Simulation summary

| compound | symmetry | functional | remark | ΔHf [eV per atom] |
|---|---|---|---|---|
| hexagonal TiNb2N3 | P-6m2 | BEEF-vdW | doubtful: it includes the strain energy of another functional's geometry | -1.2 |
| HfZrTi2S8 | C2/m | rVV10 | - | -1.6 |
| perovskite calcium ruthenium trioxide | - | DFT-PBEsol | doubtful | -1.9 |
| monoclinic Eu2ZnIn3 | Cm | hybrid DFT (HSE06) | - | -0.5 |
| tetragonal Rh3Pt5 | I4/mmm | GAM | doubtful: it includes the strain energy of another functional's geometry | 0.0 |
| monoclinic Sr2HfBiO6 | P2_1/c | WC | doubtful: it includes the strain energy of another functional's geometry | -2.7 |
| rhombohedral Pd3TeS2 | R32 | hybrid DFT (HSE06) | - | -0.3 |
| tetragonal FrNa2SbS4 | I-42m | PET-MAD-S 1.6 (machine-learned potential) | - | -1.0 |
| rhombohedral Sb3Se4 | R-3m | r²SCAN+D3(BJ) | - | -0.2 |
| rhombohedral Zr4CuAu3AlGa3 | R3m | r²SCAN+SOC | - | -0.6 |
| Ba4Sr2Ca3 | C2/m | PET-OMat-S (machine-learned potential) | - | 0.0 |
| hexagonal PtAu | P6_3/mmc | r²SCAN+SOC | - | 0.0 |
| cubic Ba6HfO8 | Fm-3m | WC | doubtful: it includes the strain energy of another functional's geometry | -3.0 |
| tetragonal HfZr5In4 | P4/mmm | hybrid DFT (HSE06) | doubtful: it includes the strain energy of another functional's geometry | -0.3 |
| hexagonal NaSrBi | P-62m | DFT-PBEsol | - | -0.8 |
| rhombohedral HfZr3Ti4N8 | R3m | DFT-PBEsol | - | -1.9 |
| rhombohedral FePt2Au | R-3m | PET-OMat-S (machine-learned potential) | - | -0.1 |
| tetragonal Ag3InAl2Se6 | I-4 | PET-MAD-S 1.6+D3(BJ) (machine-learned potential) | - | -0.6 |
| orthorhombic Pd2Al | Pnma | hybrid DFT (HSE06) | doubtful: it includes the strain energy of another functional's geometry | -1.0 |
| tetragonal Mg2Y2Ag3Au | I4mm | MACE-MPA-0 (machine-learned potential) | - | -0.4 |
| monoclinic Au2Ag3 | C2/m | DFT (r2SCAN) | - | -0.1 |
| tetragonal MgZr4Zn | P4/mmm | DFT (r2SCAN) | doubtful: it relaxed to a cell whose proportions differ from the given one's by over 8% | -0.1 |
| tetragonal YbCr2Si2 | I4/mmm | DFT-PBEsol | doubtful | -0.4 |
| tetragonal NbNi2Zn3 | P4/mmm | DFT (r2SCAN) | - | -0.2 |